DFT results

Formula	Space group	Case	Theory	Remark	Result
wurtzite GaN	P63mc	Mn on Ga's site next to a vacancy of N, charge -1, spin 2, about C1 symmetry, nucleus: Ga with 3 N at 1.95 to 1.98 Å, 2.83 Å from the atom with the most spin	HSE06	may be spin-contaminated	⁶⁹Ga nuclear quadrupole coupling eQV_zz/h 20.0 MHz; asymmetry parameter of the electric-field-gradient (EFG) tensor 0.45; net spin within the atom's Voronoi cell -0.049 electrons; site-projected net spin of s character (PAW sphere) -0.014 electrons; local p-channel spin population (PAW-sphere projection) -0.013 electrons; d-orbital spin population in the atom's PAW sphere -0.003 electrons
monoclinic Ga2O3	-	Zn_{Ga}–Hf_{Ga} complex, charge +1, spin 1/2, on the Ga site with 4 O at a mean 1.84 Å and the Ga site with 6 O at a mean 2.00 Å, about C1 symmetry, nucleus: Ga with 4 O at 1.83 to 1.88 Å, 3.26 Å from the atom with the most spin	DD-PBE0 on HSE06 geometries	-	⁶⁹Ga nuclear quadrupole coupling eQV_zz/h 20.6 MHz; net spin within the atom's Voronoi cell -0.003 electrons